* molybdenum at the symmetric [1-10] tilt boundary Σ3 (112) of fcc iridium, on Ir sites, solute coverage 2.76 atoms/nm²: r²SCAN (remark: the solute's site lies off the boundary plane) nearest-neighbour Mo–Ir spacing (minimum) 2.64 Å, net Bader charge of the Mo solute atom 1.21 e, expansion normal to the boundary relative to the clean boundary 0.01 Å